Computed values

Calculations on a silicon atom occupying an aluminum lattice site (site 1 of 3) in Mg-Al compound Mg₅Al₉ (R3̄m) (1 in 36) with r2SCAN yield a N(E) within ~0.4 eV of EF of 0.388 states/eV per atom.
Calculations on the (112̄0) surface plane of manganese palladium sulfide MnPdS₂ (R3̄m) (9.3 Å film) with vdW-DF2 (remark: doubtful: it includes the strain energy of another functional's geometry) yield a surface energy σ of 0.54 J/m2.
Calculations on an iron atom occupying a manganese lattice site (15-fold site) in manganese silicide Mn₅Si₃ (P6₃/mcm) (1 in 20) with SOGGA (remark: doubtful: it includes the strain energy of another functional's geometry) yield a substitution energy E_sub of 0.07 eV.
Calculations on the Ni-Cu-In compound Ni₂CuIn₂ (P3̄m1) with SevenNet-0 (machine-learned potential) yield a formation energy of -0.07 eV per atom.
With PET-OMAD-S (machine-learned potential), we obtain for Cu substituting for Ag (6-fold site) in Ag2S (Cmcm) (1 in 16) a substitution energy E_sub of -0.09 eV.
Calculations on the (112̄0) surface plane of indium gold cobalt antimonide In₂AuCoSb₂ (R3̄m) (8.9 Å film) with HSE06 (remark: doubtful: it includes the strain energy of another functional's geometry) yield a surface energy σ of 0.72 J/m2.
Calculations on Cs₄Co₂SeS₃F₂ (Cm) with r2SCAN yield a mixing energy relative to Cs₂CoS₂F and Cs₂CoSe₂F in the P3̄m1 structure of 3.574 meV per atom.
Calculations on the (010) surface plane of cesium lithium antimonide Cs₂LiSb (Cmcm) (17.5 Å film) with SG4 (remark: doubtful: it includes the strain energy of another functional's geometry) yield a surface energy σ of 0.35 J/m2.
With HSE06, we obtain for the Ti-Al compound TiAl₃ (Fmmm) a computed VBM–CBM gap of 0.00 eV. Experiment gives TiAl3 (phase not stated) a band gap of 0 eV (metallic, no gap).
Calculations on a zinc atom occupying a nickel lattice site in zirconium nickel silicide ZrNi₂Si₂ (I4/mmm) (1 in 10) with vdW-DF2 yield a N(E) within ~0.4 eV of EF of 0.503 states/eV per atom.
With r2SCAN, we obtain for an antimony atom occupying a tantalum lattice site in zirconium titanium tantalum nitride ZrTi₂TaN₄ (P2/m) (1 in 4) a N(E) within ~0.4 eV of EF of 0.390 states/eV per atom.
Calculations on a neutral yttrium vacancy (14-fold site) in Y-Co-Ga compound Y₄Co₄Ga (C2/m) (27-atom cell) with PBEsol yield an average outward breathing displacement of the defect's nearest neighbours of -0.012 angstrom and a maximum host-atom displacement of 0.210 angstrom.